Simulation summary

DFT-PBEsol predicts that Tl2InVF6 [Fm-3m, No. 225] has a mass density of 6.495 g/cm³, a ⟨d_NN⟩ of 2.239 angstrom, an a of 8.896 angstrom and an average distance from the V site to its 6 nearest neighbors of 1.938 angstrom.
PET-OMAD-S (machine-learned potential) predicts that Au2CuSn3 [Cmc21] has an average volume per atom of 21 Å3/atom.
PBE+D3(BJ) gives BiSbSTe2 [R3m] an a of 4.193 angstrom, a cell parameter along the c axis of 29.16 angstrom, a mass density of 6.934 g/cm³ and a ⟨d_NN⟩ of 2.964 angstrom.
MACE-MPA-0 (machine-learned potential) gives Al2SiO5 [Pnnm] (-1.5% biaxial strain in the (001) plane) a strain-induced change in total energy of 3.991 meV atom⁻¹ and a ⟨σ_∥⟩ (tension positive) of -3.932 GPa.